DFT results

r²SCAN+rVV10 gives Fm-3m Pd(110) on F-43m ZnS(110) (remark: this method failed a lab check: work of separation) a work of separation of 1.78 J/m².